Calculated properties

α-quartz SiO2(0001) with 9.7 geminal silanols per nm², after 6.3 exchanges per nm² of OH for F, one impact of a neutral 25 eV Ar atom, incident along the normal, aimed at a point 0.1 Å from the highest Si atom, on a line that passes 1.10 Å from F 0.1 Å above the top and 1.50 Å from O 0.4 Å below the top, slab at 0 K, depths below the host's highest atom, negative above it / r2SCAN molecular dynamics (remark: the total energy wasn't well conserved; one trajectory, not a mean) / kinetic energy of the slab (at 511.8 fs): 4.10 eV
β-Si3N4(0001) with 6.0 NH2 and 6.0 NH per nm², after adding 5.3 HCl per nm², one impact of a neutral 25 eV Ar atom, incident along the normal, aimed at a point 0.1 Å from the highest Si atom, on a line that passes 1.22 Å from H 4.1 Å above the top and 0.33 Å from H 3.1 Å above the top, slab at 0 K, depths below the host's highest atom, negative above it / r2SCAN molecular dynamics (remark: the total energy wasn't well conserved; one trajectory, not a mean) / kinetic energy of the slab (at 35.6 fs): 12.82 eV / kinetic energy of the slab (at 45.7 fs): 13.30 eV / kinetic energy of the slab (at 82.1 fs): 10.85 eV / kinetic energy of the slab (at 158.3 fs): 8.58 eV / kinetic energy of the slab (at 228.5 fs): 8.47 eV / kinetic energy of the slab (at 271.9 fs): 7.04 eV
clean Al(111) surface, one impact of a neutral 25 eV Ar atom, incident along the normal, aimed at a point 0.1 Å from the highest Al atom, on a line that passes 0.10 Å from Al at the top and 1.54 Å from Al 2.5 Å below the top, slab at 0 K, depths below the host's highest atom, negative above it / r2SCAN molecular dynamics (remark: one trajectory, not a mean) / kinetic energy of the slab (at 326.1 fs): 4.27 eV
monolayer of WSe2, one impact of a neutral 25 eV H atom, incident along the normal, on a line that passes 0.51 Å from Se at the top and 1.48 Å from W 1.7 Å below the top, slab at 0 K, depths below the host's highest atom, negative above it / r2SCAN molecular dynamics (remark: the pseudopotentials make the closest collision's repulsion too low; one trajectory, not a mean) / kinetic energy of the slab (at 15.5 fs): 1.42 eV / kinetic energy of the slab (at 56 fs): 0.66 eV
clean Si(100)-p(2×2) asymmetric-dimer surface after addition of 10.2 Cl/nm², one impact of a neutral 50 eV Ar atom, incident along the normal, aimed at a point 0.1 Å from the highest atom, which is Cl, on a line that passes 0.10 Å from Cl 1.0 Å above the top and 1.68 Å from Si at the top, slab at 0 K, depths below the host's highest atom, negative above it / r2SCAN molecular dynamics (remark: one trajectory, not a mean) / kinetic energy of the slab (at 61.7 fs): 31.43 eV / kinetic energy of the slab (at 102.9 fs): 18.30 eV / kinetic energy of the slab (at 144.9 fs): 13.38 eV / kinetic energy of the slab (at 186.9 fs): 14.19 eV / kinetic energy of the slab (at 480.9 fs): 11.17 eV
bare monoclinic HfO2(-111) slab, one impact of a neutral 25 eV Ne atom, incident along the normal, on a line that passes 0.80 Å from O 1.2 Å below the top and 1.59 Å from Hf 1.2 Å below the top, slab at 0 K, depths below the host's highest atom, negative above it / r2SCAN molecular dynamics (remark: one trajectory, not a mean) / kinetic energy of the slab (at 0.8 fs): 0.00 eV / kinetic energy of the slab (at 5 fs): 0.00 eV / kinetic energy of the slab (at 9.2 fs): 0.00 eV / kinetic energy of the slab (at 13.5 fs): 0.04 eV / kinetic energy of the slab (at 18.3 fs): 2.32 eV / kinetic energy of the slab (at 19.4 fs): 4.26 eV
unpassivated a-Al2O3, one impact of a neutral 25 eV Ar atom, incident along the normal, aimed at a point 0.1 Å from the middle of the widest gap between the top atoms, on a line that passes 0.60 Å from O 1.6 Å below the top and 1.78 Å from Al 1.7 Å below the top, slab at 0 K, depths below the host's highest atom, negative above it / r2SCAN molecular dynamics (remark: the total energy wasn't well conserved; one trajectory, not a mean; a learned potential made the glass) / kinetic energy of the slab (at 1.2 fs): 0.00 eV / kinetic energy of the slab (at 7.1 fs): 0.00 eV / kinetic energy of the slab (at 13.1 fs): 0.07 eV / kinetic energy of the slab (at 19.6 fs): 2.52 eV / kinetic energy of the slab (at 21.2 fs): 4.15 eV / kinetic energy of the slab (at 29.7 fs): 9.85 eV
clean W(100) surface, one impact of a neutral 25 eV He atom, incident along the normal, on a line that passes 1.81 Å from W at the top and 1.89 Å from W at the top, slab at 0 K, depths below the host's highest atom, negative above it / r2SCAN molecular dynamics (remark: the total energy wasn't well conserved; one trajectory, not a mean) / kinetic energy of the slab (at 0.4 fs): 0.00 eV / kinetic energy of the slab (at 2.3 fs): 0.00 eV / kinetic energy of the slab (at 4.1 fs): 0.00 eV / kinetic energy of the slab (at 6 fs): 0.00 eV / kinetic energy of the slab (at 8 fs): 0.00 eV / kinetic energy of the slab (at 10 fs): 0.01 eV
Mo(110) covered by a half-monolayer O adlayer in threefold hollows, (2×1) periodicity, one impact of a neutral 35 eV Ar atom, incident along the normal, aimed at a point 0.1 Å from the highest Mo atom, on a line that passes 1.77 Å from O 1.1 Å above the top and 1.78 Å from O 1.1 Å above the top, slab at 0 K, depths below the host's highest atom, negative above it / r2SCAN molecular dynamics (remark: one trajectory, not a mean) / kinetic energy of the slab (at 128.8 fs): 5.55 eV / kinetic energy of the slab (at 380.8 fs): 6.02 eV